First-principles data

L21 TmPd2In
functional: r²SCAN
dip position in the reflection spectrum: 440 nm
reflectivity at the dip: 21 %

ScMgAgGa [F-43m]
functional: r²SCAN
dip position in the reflection spectrum: 480 nm
reflectivity at the dip: 40 %

ScAl2Si [I4/mmm]
functional: r²SCAN
dip position in the reflection spectrum: 620 nm
reflectivity at the dip: 58 %

CoNi4Al5 [P4/mmm]
functional: r²SCAN
dip position in the reflection spectrum: 570 nm
reflectivity at the dip: 35 %